{"formula": "otherwise Cl-terminated Si(001)-(2×1)", "case": "reaction Si3H8(g) → SiH(SiH3)2* + H* (dissociative adsorption) at the two atoms of one dimer (bare Si and bare Si), 2.36 nm² supercell", "xc": "transition-state theory on HSE06-D3(BJ)//r2SCAN+rVV10", "remark": "r2SCAN+rVV10 missed its lab check on barriers", "lg(r/s⁻¹) per vacant site for reaction from the gas phase at 600 °C and 1 Torr": 4.6, "lg(r/s⁻¹) per vacant site for reaction from the gas phase at 800 °C and 1 Torr": 3.9, "lg(r/s⁻¹) per vacant site for reaction from the gas phase at 1000 °C and 1 Torr": 3.5, "log10 of the first-order rate constant in s⁻¹ for barrier crossing from the adsorbed state at 400 °C": 11.0, "log10 of the first-order rate constant in s⁻¹ for barrier crossing from the adsorbed state at 600 °C": 11.4, "log10 of the first-order rate constant in s⁻¹ for barrier crossing from the adsorbed state at 800 °C": 11.7}
{"formula": "amorphous SiO2 with 4.1 OH per nm²", "case": "reaction O-H* + SiMe3Cl → O-SiMe2Cl* + CH4 (first ligand exchange), 1.45 nm² cell", "xc": "transition-state theory on rev-vdW-DF2//r2SCAN+rVV10", "remark": "r2SCAN+rVV10 missed its lab check on barriers; one patch of a glass that a learned potential made", "log rate (base 10, s⁻¹ per free site) with the gas at 1 Torr as the initial state, at 100 °C": -15.5, "log rate (base 10, s⁻¹ per free site) with the gas at 1 Torr as the initial state, at 200 °C": -12.1, "log rate (base 10, s⁻¹ per free site) with the gas at 1 Torr as the initial state, at 300 °C": -10.0, "log rate (base 10, s⁻¹ per free site) with the gas at 1 Torr as the initial state, at 400 °C": -8.4, "log₁₀ of the first-order rate constant for reaction from the adsorbed state, in s⁻¹, at 100 °C": -14.4, "log₁₀ of the first-order rate constant for reaction from the adsorbed state, in s⁻¹, at 200 °C": -8.9}
{"formula": "β-Si3N4(0001) terminated with 6.0 NH2 and 6.0 NH groups per nm²", "case": "reaction N-SiHCl2* + NH3 → N-SiHCl(NH2)* + HCl (co-reactant's ligand exchange; following N-H* + SiHCl3 → N-SiHCl2* + HCl; the grafted Si is bonded to one NH of the surface), 1.50 nm² surface cell", "xc": "transition-state theory on rev-vdW-DF2//r2SCAN+rVV10", "remark": "r2SCAN+rVV10 missed its lab check on barriers; the products lie above the transition state", "log rate (base 10, s⁻¹ per free site) with the gas at 1 Torr as the initial state, at 100 °C": 2.0, "log rate (base 10, s⁻¹ per free site) with the gas at 1 Torr as the initial state, at 200 °C": 2.0, "log rate (base 10, s⁻¹ per free site) with the gas at 1 Torr as the initial state, at 300 °C": 2.0, "log rate (base 10, s⁻¹ per free site) with the gas at 1 Torr as the initial state, at 400 °C": 2.1, "log₁₀ of the first-order rate constant for reaction from the adsorbed state, in s⁻¹, at 100 °C": 10.8, "log₁₀ of the first-order rate constant for reaction from the adsorbed state, in s⁻¹, at 200 °C": 11.5}
{"formula": "Si0.5Ge0.5(100)-(2×1):H (one H per dimer atom)", "case": "etch step (*Ge)2Si(OH)2 + H2O(g) → (*Ge)Si(OH)3 + *GeH (H2O breaking the Si-Ge back bond; once the site has reacted with 1 H2O), central Si with r(Si–O) = 1.64, 1.65 Å and r(Si–Ge) = 2.38, 2.39 Å before reaction, scissile bond 2.38 Å, A_cell = 1.22 nm²", "xc": "transition-state theory on RPBE//r2SCAN+rVV10", "remark": "r2SCAN+rVV10 missed its lab check on barriers; one random arrangement of the alloy", "log10 of the rate of passage through the TS in s⁻¹ per free site from the gas-phase reactant at 1 Torr and 25 °C": -17.1, "log10 of the rate of passage through the TS in s⁻¹ per free site from the gas-phase reactant at 1 Torr and 250 °C": -9.0, "log10 of the rate of passage through the TS in s⁻¹ per free site from the gas-phase reactant at 1 Torr and 600 °C": -4.7, "base-10 logarithm of the first-order rate constant in s⁻¹ for reaction of the adsorbed reactant at 25 °C": -9.2}
{"formula": "bare Ge(111), with adatoms and rest atoms (2×2)", "case": "etch step NF3(g) → F (on 1 Ge) + NF2 (near the surface, with no covalent bond to it) (NF3 breaking its N-F bond), 1.66 nm² surface cell", "xc": "transition-state theory on HSE06-D3(BJ)//r2SCAN+rVV10", "remark": "not checked against measurements; the path was followed in a higher electronic state", "lg(r/s⁻¹) per free surface site at 25 °C, starting from the gas at a pressure of 1 Torr": -6.3, "lg(r/s⁻¹) per free surface site at 250 °C, starting from the gas at a pressure of 1 Torr": -2.4, "lg(r/s⁻¹) per free surface site at 600 °C, starting from the gas at a pressure of 1 Torr": -0.1, "log10 of the first-order rate constant in s⁻¹ for reaction of the adsorbed reactant at 25 °C": 1.6, "log10 of the first-order rate constant in s⁻¹ for reaction of the adsorbed reactant at 250 °C": 6.2}
{"formula": "GaN(10-10) surface passivated with one fluorine atom on every top-layer gallium and one hydrogen atom on every top-layer nitrogen", "case": "etch step *NH + HCl(g) → Cl (on 1 Ga) + *NH-H (HCl splitting its H-Cl bond), 0.99 nm² surface cell", "xc": "transition-state theory on r2SCAN+rVV10", "remark": "not checked against measurements", "log10 of the rate of passage through the TS in s⁻¹ per free site from the gas-phase reactant at 1 Torr and 25 °C": -20.7, "log10 of the rate of passage through the TS in s⁻¹ per free site from the gas-phase reactant at 1 Torr and 250 °C": -10.8, "log10 of the rate of passage through the TS in s⁻¹ per free site from the gas-phase reactant at 1 Torr and 600 °C": -5.5, "base-10 logarithm of the first-order rate constant in s⁻¹ for reaction of the adsorbed reactant at 25 °C": -19.3, "base-10 logarithm of the first-order rate constant in s⁻¹ for reaction of the adsorbed reactant at 250 °C": -6.1, "base-10 logarithm of the first-order rate constant in s⁻¹ for reaction of the adsorbed reactant at 600 °C": 0.9}